## gaseous InMe2(NH3), name: amminedimethylindium
ωB97M-V//ωB97X-D3(BJ) results
In 5p character of the excess-electron orbital in the fragmented anion: 34 %
In 5s character of the excess-electron orbital in the fragmented anion: 32 %
C 2p character of the excess-electron orbital in the fragmented anion: 19 %
H 1s character of the excess-electron orbital in the fragmented anion: 5 %
C 2s character of the excess-electron orbital in the fragmented anion: 4 %
proportion of the fragmented anion's extra-electron orbital not accounted for by shells occupied in the isolated atoms: 6 %